First-principles data

Q: What does HSE06@PBE give for the (110) surface of zinc-blende AlP [F-43m] (9.7 Å film)?
A: The E_vac − E_CBM is 4.5 eV.

Q: What does DFT-LDA give for the rhombohedral ordered Cd0.5Zn0.5Se0.5Te0.5 (11-20) surface [R3m, No. 160] (8.4 Å film)?
A: The E_vac − E_CBM is 4.1 eV.

Task: estimate the GGA-PBE result for a (11-20)-oriented surface of rhombohedral indium gallium magnesium oxide (InGaMgO4) [R3m, No. 160] (6.8 Å film).
Answer: E_vac − E_CBM 4.4 eV

Q: What does GGA-PBE give for the (11-20) surface of Zn2SeTe [R3m] (4.2 Å film)?
A: The E_vac − E_CBM is 3.3 eV.

Task: estimate the HSE06@PBE result for the (110) surface of tetragonal SrC2 [I4/mmm] (8.7 Å film).
Answer: E_vac − E_CBM 2.5 eV

Task: estimate the vdW-DF-cx result for a thin (110)-oriented layer of silver chloride (AgCl) (about 10 Å thick).
Answer: E_vac − E_CBM 4.4 eV

Q: What does GGA-PBEsol give for the zinc-blende CuCl (110) surface [F-43m, No. 216] (9.4 Å film)?
A: The E_vac − E_CBM is 4.2 eV.

Q: What does GGA-PBEsol give for the trigonal ordered Sc0.5Ga0.25Al0.25N (11-20) surface [P3m1, No. 156] (5.0 Å film)?
A: The E_vac − E_CBM is 2.7 eV.

Q: What does PBE+D3 give for the wurtzite CuH (10-10) surface (7.3 Å film)?
A: The E_vac − E_CBM is 3.9 eV.

Q: What does GGA-PBE give for a (110)-oriented surface of orthorhombic hafnium tin sulfide (HfSnS4) [Imma, No. 74] (5.1 Å film)?
A: The E_vac − E_CBM is 4.9 eV.

Task: estimate the GGA-PBE result for a (11-20)-oriented surface of trigonal gallium aluminum phosphide (Ga2AlP3) [P3m1, No. 156] (9.7 Å film).
Answer: E_vac − E_CBM 4.4 eV

Task: estimate the revTPSS result for the (10-10) surface of SnSi3 [P-3m1] (14.0 Å film, hydrogen-capped).
Answer: E_vac − E_CBM 4.0 eV